Calculated properties

crystal	space group	case	functional	conduction-band effective mass [mₑ]
Ga6AlSb7	Imm2	at 1.5 GPa	GGA-PBEsol	0.02